Simulation summary

Nb3VO10 (P1), +1.6% biaxial strain in the (001) plane, other dimensions held by DFT (PBEsol) -> E_strained − E_unstrained 4.352 meV atom⁻¹, average in-plane stress (tensile positive) 3.976 GPa
MgCdRh8Zn4Ge2 (I4/mmm, No. 139) by DFT (PBEsol) -> B_0 190 GPa
Sn2GeZnO4 (Pm) by HSE06 hybrid DFT -> calculated smallest direct gap 1.760 eV, direction-averaged hole mass m_h (harmonic mean) 0.490 m₀
Cs3FeO4 (I4/mmm, No. 139) by MACE-MPA-0 (machine-learned potential) -> average volume per atom 23.1 Å^3/atom
Rb2TeCl4Br2 (I4/mmm, No. 139), +0.8% uniaxial strain along [110] by HSE06 hybrid DFT -> calculated smallest direct gap 3.330 eV, direction-averaged hole mass m_h (harmonic mean) 1.380 m₀
NaFeHfTe4 (Cm) by DFT (PBEsol) -> calculated VBM–CBM gap 0.00 eV
FePd2Se2 (Ibam, No. 72), -1.6% uniaxial strain along [010] by r2SCAN meta-GGA (remark: doubtful) -> E_strained − E_unstrained 0.799 meV atom⁻¹, uniaxial stress σ (positive in tension) -0.927 GPa
Ta4W2Mo3 (P-3m1, No. 164) by r2SCAN meta-GGA -> lattice constant a 4.544 Å, unit-cell edge length c 8.385 Å, density ρ 15.28 g/cm3, mean nearest-neighbor separation 2.738 Å